DFT results

- Mn_n (n = 5) on O-precovered Ru(0001) (¼ ML O in hcp hollows, 2×2 periodicity), lowest-lying isomer found, unreacted with the support: RPBE (remark: the same calculation in r2SCAN+rVV10 missed its lab check; a larger cell may hold a lower, longer shape; rests on an intact structure that is metastable against reacting with the surface; a cluster reacted with the surface in this method) binding energy per atom relative to isolated adatoms (positive = bound) 0.29 eV, detachment energy of one atom to an isolated adatom 0.22 eV, Eb/n relative to isolated gas-phase atoms (positive = bound) 2.82 eV, energy to split into supported clusters of 3 and 2 atoms 0.27 eV
- a 6-atom Zn cluster on bare Si(100), with buckled dimers (p(2×2)), lowest form found, unreacted with the surface: DFT-PBEsol (remark: the same calculation in r2SCAN+rVV10 missed its lab check) binding energy per atom relative to isolated adatoms (positive = bound) 0.27 eV, detachment energy of one atom to an isolated adatom 0.65 eV, E_form per atom (vs. bulk metal) -0.08 eV, Eb/n relative to isolated gas-phase atoms (positive = bound) 1.66 eV, energy to split into supported clusters of 4 and 2 atoms 1.03 eV, energy to split into supported clusters of 3 and 3 atoms 1.24 eV
- a 4-atom In cluster on bare TiC(100), lowest form found, unreacted with the surface: DFT-PBEsol (remark: the same calculation in r2SCAN+rVV10 missed its lab check) binding energy per atom relative to isolated adatoms (positive = bound) 0.41 eV, detachment energy of one atom to an isolated adatom 0.89 eV, Eb/n relative to isolated gas-phase atoms (positive = bound) 2.69 eV, energy to split into supported clusters of 2 and 2 atoms 1.32 eV
- a 3-atom Mg cluster on bare C54-TiSi2(001), lowest form found, unreacted with the surface: RPBE (remark: the same calculation in r2SCAN+rVV10 missed its lab check; rests on an intact structure that is metastable against reacting with the surface; the thin slab distorts; the surface is metastable, as it has a lower form) binding energy per atom relative to isolated adatoms (positive = bound) 0.40 eV, detachment energy of one atom to an isolated adatom 0.77 eV, E_form per atom (vs. bulk metal) 0.23 eV, Eb/n relative to isolated gas-phase atoms (positive = bound) 1.10 eV
- a 4-atom Mn cluster on Mo(110), lowest form found, unreacted with the surface: r2SCAN+rVV10 (remark: this method missed its lab check) binding energy per atom relative to isolated adatoms (positive = bound) 0.23 eV, detachment energy of one atom to an isolated adatom 0.40 eV, Eb/n relative to isolated gas-phase atoms (positive = bound) 3.54 eV, energy to split into supported clusters of 2 and 2 atoms 0.55 eV
- adsorbed Pd4 cluster on the basal plane of monolayer 1T-HfS2, lowest-lying isomer found, unreacted with the support: HSE06+D3(BJ)//r2SCAN+rVV10 (remark: the same calculation in r2SCAN+rVV10 missed its lab check) binding energy per atom relative to isolated adatoms (positive = bound) -0.28 eV, Eb/n relative to isolated gas-phase atoms (positive = bound) 3.00 eV
- Ni_3 on clean rutile TiO2(110), lowest-lying isomer found, unreacted with the support: rev-vdW-DF2 (remark: the same calculation in r2SCAN+rVV10 missed its lab check; depends on the slab's thickness) binding energy per atom relative to isolated adatoms (positive = bound) 0.36 eV, detachment energy of one atom to an isolated adatom 0.79 eV, E_form per atom (vs. bulk metal) 1.76 eV
- adsorbed palladium cluster of 2 atoms on clean ZrN(100), lowest-lying isomer found, unreacted with the support: DFT-PBEsol (remark: the same calculation in r2SCAN+rVV10 missed its lab check) binding energy per atom relative to isolated adatoms (positive = bound) 0.35 eV, detachment energy of one atom to an isolated adatom 0.70 eV, E_form per atom (vs. bulk metal) 0.76 eV, Eb/n relative to isolated gas-phase atoms (positive = bound) 3.69 eV
- adsorbed Ti cluster of size n = 5 on Rh(111), lowest-lying isomer found, unreacted with the support: r2SCAN+rVV10 (remark: this method missed its lab check; a larger cell may hold a lower, longer shape; the program warned about an electronic state; the slab's magnetism may be an artefact) binding energy per atom relative to isolated adatoms (positive = bound) -0.38 eV, detachment energy of one atom to an isolated adatom -0.84 eV, E_form per atom (vs. bulk metal) -0.94 eV, Eb/n relative to isolated gas-phase atoms (positive = bound) 5.81 eV